{"compound": "orthorhombic InBiS₂Te", "space_group": "Imm2, #44", "system": "at a pressure of 2 GPa", "method": "LDA", "remark": "doubtful", "electron effective mass [m_e]": 0.82}